DFT results

[PBEsol] strontium titanate (SrTiO₃) (space group Amm2): theoretical E_gap = 1.87 eV; vs measured: SrTiO3 (perovskite): band gap 3.2 eV (indirect, approximate)
[PBE+U] Sr₂SmFe₃O₈ (space group P4/mmm): cell parameter a = 3.914 angstrom, unit-cell parameter c = 11.93 angstrom
[PBEsol] ordered Cd₀.₅Hg₀.₅O (space group P4/mmm), +0.8% equibiaxial strain in (001): DOS within ~0.2 eV of E_F = 0.166 states/eV per atom, ⟨v_F⟩ = 3.668 10⁵ m/s
[MS2] L12 Pt₃Fe (space group Pm3̄m) (remark: not the ground state): magnetization M = 1.10 μ_B/atom; vs measured: Pt3Fe (disordered fcc, Fm-3m): saturation moment per atom 1 μB (disordered by cold working, low temperature)